DFT results

CaCrMnP2 [I-4m2, tetragonal] by PET-OMat-S (machine-learned potential) => formation energy -0.74 eV per atom